First-principles data

| crystal | symmetry | case | method | remark | result |
|---|---|---|---|---|---|
| Co2GeNi2Si | Pm | - | BLYP | - | density of states N(E) averaged over approximately E_F ± 0.4 eV 0.750 states/eV per atom; electron spin polarization in an energy window around E_F -20.49 %; maximum local spin moment 0.511 Bohr magnetons |
| CoMnNi2 | Pmm2 | -4.5% (001) biaxial strain | AM05 | - | density of states N(E) averaged over approximately E_F ± 0.4 eV 1.304 states/eV per atom; electron spin polarization in an energy window around E_F 23.35 %; maximum local spin moment 2.620 Bohr magnetons |
| Se7Ta2TeW2 | P3m1 | - | vdW-DF-C09 | - | density of states N(E) averaged over approximately E_F ± 0.4 eV 0.382 states/eV per atom |
| Mo2N6NbZr3 | Cm | +1% (010) biaxial strain | LDA | - | density of states N(E) averaged over approximately E_F ± 0.4 eV 0.286 states/eV per atom |
| C2HfTa | P2/m | +1.2% uniaxial deformation along [100] | PBE | - | density of states N(E) averaged over approximately E_F ± 0.4 eV 0.260 states/eV per atom; E_strained − E_unstrained 2.371 meV per atom; uniaxial stress (+ tensile, − compressive) 5.602 GPa |
| KAg3Se2 | C2/m | +0.8% biaxial strain in the (010) plane | PBEsol | doubtful | density of states N(E) averaged over approximately E_F ± 0.4 eV 0.057 states/eV per atom |
| S2Se2TiV | P3m1 | - | PBE+D3(BJ) | - | density of states N(E) averaged over approximately E_F ± 0.4 eV 0.460 states/eV per atom; electron spin polarization in an energy window around E_F -11.57 %; maximum local spin moment 0.828 Bohr magnetons |
| MoNb2ReS8 | Pmm2 | +1.6% uniaxial deformation along [100] | PBE+D3(BJ) | - | density of states N(E) averaged over approximately E_F ± 0.4 eV 0.244 states/eV per atom; E_strained − E_unstrained 2.561 meV per atom; uniaxial stress (+ tensile, − compressive) 3.036 GPa |
| Ti5NbC3N3 | P3m1 | - | PBE | - | density of states N(E) averaged over approximately E_F ± 0.4 eV 0.335 states/eV per atom |
| CoNi4Si10 | R-3m | under uniaxial strain of -2.25% in the [0001] direction, other dimensions fixed | WC | - | density of states N(E) averaged over approximately E_F ± 0.4 eV 0.216 states/eV per atom |
| ZrTe2 | Cmce | - | r²SCAN | - | density of states N(E) averaged over approximately E_F ± 0.4 eV 0.229 states/eV per atom |
| B7N4P3 | R3m | ε_biax = +1.5% in the (0001) plane, all other strains zero | r²SCAN | - | density of states N(E) averaged over approximately E_F ± 0.4 eV 0.026 states/eV per atom |